DFT results

Task: estimate the r2SCAN+D3(BJ) result for Si3GeTe4I4 in P1 (-2.25% biaxial strain in the (010) plane).
Answer: longest distance from I to its first shell of neighbours 2.524 Å and strain normal to the (010) plane 0.866 %

Q: What does r²SCAN give for Ba4PI4Br in C2/m, No. 12 (+1.6% equibiaxial strain in (100))?
A: The longest distance from I to its first shell of neighbours is 3.636 Å and the strain normal to the (100) plane is -0.496 %.

Task: estimate the r²SCAN result for Rb2HfBr4I2 in C2/m, No. 12 (+2.4% [010] uniaxial strain).
Answer: longest distance from I to its first shell of neighbours 2.868 Å and mean transverse strain -0.628 %

Q: What does r2SCAN+D3(BJ) give for BiRhI6 in C2, No. 5 (-2.25% [100] uniaxial strain)?
A: The longest distance from I to its first shell of neighbours is 3.049 Å and the mean transverse strain is 0.581 %.

Task: estimate the HSE06+D3 result for LaBrI2 in Cmcm, No. 63 (+1.5% equibiaxial strain in (010)).
Answer: longest distance from I to its first shell of neighbours 3.465 Å and strain normal to the (010) plane -0.879 %

Q: What does HSE06+D3 give for Bi2Se2IBr in Pm, No. 6 (+2.4% [001] uniaxial strain)?
A: The longest distance from I to its first shell of neighbours is 3.352 Å and the mean transverse strain is -0.922 %.

Task: estimate the r2SCAN+D3(BJ) result for Hg2AsI2 in P-1, No. 2 (pressurized to 6 GPa).
Answer: longest distance from I to its first shell of neighbours 2.747 Å and change in volume -17.72 %

Q: What does r2SCAN+D3(BJ) give for AlBr2I in P-1, No. 2 (pressurized to 2 GPa)?
A: The longest distance from I to its first shell of neighbours is 2.464 Å and the change in volume is -17.55 %.

Q: What does HSE06+D3 give for GeIBr2 in C2/m, No. 12 (pressurized to 6 GPa)?
A: The longest distance from I to its first shell of neighbours is 2.455 Å and the change in volume is -31.95 %.

Task: estimate the r²SCAN result for Sr4GeTeI2 in P2/m, No. 10 (+3% [100] uniaxial strain).
Answer: longest distance from I to its first shell of neighbours 3.883 Å and mean transverse strain -0.699 %

Q: What does r²SCAN give for Rb2NaGaI4 in P2/m (at 1 GPa)?
A: The longest distance from I to its first shell of neighbours is 3.600 Å and the change in volume is -6.011 %.

Q: What does r2SCAN+D3(BJ) give for KSnFI2 in P2_1/m, No. 11 (+3% equibiaxial strain in (001))?
A: The longest distance from I to its first shell of neighbours is 3.212 Å and the strain normal to the (001) plane is -2.866 %.

Q: What does r2SCAN+rVV10 give for CoTeI in Pmmn, No. 59 (+0.8% [100] uniaxial strain)?
A: The longest distance from I to its first shell of neighbours is 2.596 Å and the mean transverse strain is -0.254 %.

Q: What does PBEsol give for CaTl2I4 in C2/m, No. 12 (uniaxial ε_[010] = -3.6%, ε⊥ = 0) (remark: doubtful)?
A: The longest distance from I to its first shell of neighbours is 3.459 Å.

Q: What does HSE06+D3 give for CaClI in C2/m (at 0.5 GPa)?
A: The longest distance from I to its first shell of neighbours is 3.135 Å and the change in volume is -4.220 %.